{"compound": "In", "space_group": "I4/mmm", "system": "Ga substituting for In, 12.5% Ga", "method": "DFT (r2SCAN)", "remark": "doubtful: the k-mesh, or the interpolation on it, may be too coarse", "density of states within about 0.4 eV of the Fermi level [states/eV per atom]": 0.472}
{"compound": "W2MoReSe8", "space_group": "Pmm2", "system": "As substituting for Se (site 1 of 4), 1 in 16", "method": "r2SCAN+D3(BJ)", "density of states within about 0.4 eV of the Fermi level [states/eV per atom]": 0.308}
{"compound": "NbTiCN", "space_group": "P4/mmm, tetragonal", "method": "rev-vdW-DF2", "density of states within about 0.4 eV of the Fermi level [states/eV per atom]": 0.404}
{"compound": "TaNbCo4", "space_group": "F-43m", "method": "DFT (PBE)", "density of states within about 0.4 eV of the Fermi level [states/eV per atom]": 1.446}
{"compound": "ZrNbN2", "space_group": "P-6m2, hexagonal", "system": "N-site O (ON), on 1 of 18 sublattice sites", "method": "DFT (r2SCAN)", "density of states within about 0.4 eV of the Fermi level [states/eV per atom]": 0.370}
{"compound": "shandite-type Pb2Co3S2", "system": "Pb-site Al (AlPb) (8-fold site), doped with 12.5% aluminum", "method": "DFT (LDA)", "density of states within about 0.4 eV of the Fermi level [states/eV per atom]": 0.652, "spin polarisation near the Fermi level [%]": 2.66, "net spin moment of the cell [μB]": 1.546, "largest spin moment on one atom [μB]": 0.133}
{"compound": "Hf2CO", "space_group": "R-3m, rhombohedral", "method": "AM05", "density of states within about 0.4 eV of the Fermi level [states/eV per atom]": 0.271}
{"compound": "Si5C3Ge2", "space_group": "I-4m2", "method": "DFT (LDA)", "density of states within about 0.4 eV of the Fermi level [states/eV per atom]": 0.163}
{"compound": "platinum (Pt)", "space_group": "Fm-3m, cubic", "method": "SCAN", "remark": "doubtful", "density of states within about 0.4 eV of the Fermi level [states/eV per atom]": 1.389}
{"compound": "zirconium nitride (ZrN)", "space_group": "I4/mmm, tetragonal", "system": "neutral Zr vacancy (VZr), 32-atom supercell at -3% (001) epitaxial strain", "method": "DFT (PBE)", "density of states within about 0.4 eV of the Fermi level [states/eV per atom]": 0.311}
{"compound": "CrB-type NbB", "space_group": "Cmcm", "method": "DFT (LDA)", "density of states within about 0.4 eV of the Fermi level [states/eV per atom]": 0.235}
{"compound": "Be2CaGe2", "space_group": "P4/nmm, tetragonal", "system": "Ca-site Hf (HfCa), on 1 of 8 sublattice sites", "method": "DFT (PBE)", "density of states within about 0.4 eV of the Fermi level [states/eV per atom]": 0.190}
{"compound": "Si2CGe", "space_group": "P3m1, trigonal", "method": "GFN1-xTB (tight binding)", "density of states within about 0.4 eV of the Fermi level [states/eV per atom]": 0.072}
{"compound": "Ti2ZrN3", "space_group": "I4/mmm, tetragonal", "system": "neutral Ti vacancy (VTi), supercell size: 30 atoms", "method": "DFT (r2SCAN)", "density of states within about 0.4 eV of the Fermi level [states/eV per atom]": 0.274}
{"compound": "diniobium carbide (Nb2C)", "space_group": "P-3m1, trigonal", "system": "C-site N (NC), on 1 of 9 sublattice sites", "method": "DFT (PBE)", "density of states within about 0.4 eV of the Fermi level [states/eV per atom]": 0.472}
{"compound": "Sn4SSe5Te2", "space_group": "P3m1, trigonal", "system": "Te-site Bi (BiTe) (site 1 of 2), doped with 25% bismuth", "method": "PBE+D3", "density of states within about 0.4 eV of the Fermi level [states/eV per atom]": 0.322}